{"compound": "amorphous InGaZnO4", "system": "O atom (bonded to 1 In and 2 Ga; 3.97 Å from the defect) at interstitial H (charge -1; as H on metal; nearest metals Zn at 1.7 Å, In at 1.9 Å, Zn at 2.6 Å, Zn at 3.4 Å and Ga at 3.4 Å)", "method": "LAK on r²SCAN geometries", "remark": "such values missed their lab check; a learned potential made the glass; usually not the lowest form at this charge", "NQCC C_Q for ¹⁷O [MHz]": 5.40}